Simulation summary

Ti2ZrHfO8 (P2) was studied in HSE06 (remark: doubtful: it includes the strain energy of another functional's geometry), where its mixing energy relative to ZrTiO4 and HfTiO4 in the P2/c structure equals -0.003 meV atom⁻¹.